| formula | space group | theory | result |
|---|---|---|---|
| AlAuS2 | Pccm | r2SCAN+D3(BJ) | hole conductivity effective mass (directional harmonic mean) 0.315 m₀ |
| AlInSe4Sr | P4/nbm | TASK | hole conductivity effective mass (directional harmonic mean) 0.918 m₀ |
| Ca2F2Se | I4/mmm | DFT-PBEsol | hole conductivity effective mass (directional harmonic mean) 0.682 m₀; G_VRH 28.64 GPa; isotropic Young's modulus in the Voigt–Reuss–Hill (VRH) scheme 74.91 GPa; stiffness matrix element C11 140.8 GPa; stiffness matrix element C12 24.79 GPa |
| O3PdSr | P6322 | DFT-r2SCAN | hole conductivity effective mass (directional harmonic mean) 2.646 m₀ |